First-principles data

formula  space group  case  theory  remark  ΔE_f [eV]
TiTaNb  P3m1  neutral Ta vacancy, 27-atom cell, from the pure elements  DFT (r2SCAN)  -  2.5
SrMgInAl2  Imm2  neutral Al-on-Mg antisite, 25-atom cell, from the pure elements  hybrid DFT (HSE06)  doubtful: it includes the strain energy of another functional's geometry  0.1
Ca3BiO6  R-3  neutral Bi vacancy (site 2 of 2), 40-atom cell, from the pure elements  vdW-DF3-opt2  doubtful: it includes the strain energy of another functional's geometry  4.1
As₂Cd₂KRb  P-3m1, #164  neutral K antisite on the Rb site, pure-element reservoirs, 24-atom supercell  MS0  -  0.0
GeO2  Pna21  neutral O interstitial, 24-atom cell, O-rich  r2SCAN+D3(BJ)  -  1.9
H2Cu3O2F4  P21/c  neutral missing copper atom (V_Cu) (site 2 of 2), 44-atom cell, from the pure elements  DFT (r2SCAN)  not the ground state; doubtful  3.4
In2AlN3  P63mc  neutral missing aluminum atom (V_Al), 48-atom cell, from the pure elements  SCAN+rVV10  doubtful: it includes the strain energy of another functional's geometry  7.9
NaGeP  P63mc  neutral missing phosphorus atom (V_P), 24-atom cell, from the pure elements  DFT (r2SCAN)  -  2.0
Na2ScTlCl6  R3  neutral scandium-on-thallium antisite (Sc_Tl), 40-atom cell, from the pure elements  PET-OMat-S (machine-learned potential)  -  0.4
WAs2  C2/m  neutral native tungsten interstitial (W_i), 36-atom cell, W-rich  hybrid DFT (HSE06)  doubtful: it includes the strain energy of another functional's geometry  4.1
Ti3S4Se2  P3m1  neutral missing sulfur atom (V_S) (site 4 of 4), 36-atom cell, from the pure elements  DFT (LDA)  doubtful: it includes the strain energy of another functional's geometry  2.8
Ca2BiI  R-3m  neutral Bi vacancy, 28-atom cell, from the pure elements  PET-OMat-S (machine-learned potential)  -  3.0
YAg2Si2  I4/mmm  neutral interstitial nitrogen (N_i), 25-atom cell, from the pure elements  DFT (r2SCAN)  -  0.6
PtNi5Al6  Pmmm  neutral interstitial oxygen (O_i), 24-atom cell, from the pure elements  DFT (r2SCAN)  -  -1.3
ScTiNi4Ga2  P-6m2  neutral missing nickel atom (V_Ni) (next to 3 Ga, 4 Ni, 3 Sc and 1 Ti), 32-atom cell, from the pure elements  DFT (r2SCAN)  -  1.3
Cd6ZnTe7  R3m  neutral missing tellurium atom (V_Te) (site 7 of 7), 42-atom cell, from the pure elements  vdW-DF2  doubtful: it includes the strain energy of another functional's geometry  1.1
TaW2MoGe8  Pm  neutral missing germanium atom (V_Ge) (site 2 of 8), 24-atom cell, from the pure elements  DFT-PBEsol  -  2.0
HfSbSe4  C2/m  neutral antimony-on-hafnium antisite (Sb_Hf), 36-atom cell, from the pure elements  rev-vdW-DF2  doubtful: it includes the strain energy of another functional's geometry  3.9
SrIrGe3  I4mm  neutral Sr vacancy, 25-atom cell, from the pure elements  PET-OMat-S (machine-learned potential)  -  3.3
ordered MoSe1.6Te0.4  -  neutral missing selenium atom (V_Se) (site 7 of 8) in a sheet, 30-atom cell, from the pure elements  DFT (r2SCAN)  -  2.9
YMnGe  Pnma  neutral Mn vacancy, 24-atom cell, from the pure elements  DFT-PBEsol  -  0.7
Al3P2As  Pm  neutral interstitial lithium (Li_i), 48-atom cell, from the pure elements  SCAN  doubtful: it includes the strain energy of another functional's geometry  0.3
AgAlSiTe4  I-4  neutral tellurium-on-silver antisite (Te_Ag), 35-atom cell, from the pure elements  DFT-PBEsol  -  1.9
In3N2P  P1  neutral In interstitial, 24-atom cell, from the pure elements  MACE-MPA-0+D3(BJ) (machine-learned potential)  -  3.0